{"formula": "orthorhombic Ta3VS10", "sg": "Pmm2", "xc": "PBE", "mean atomic volume [A^3/atom]": 22.1}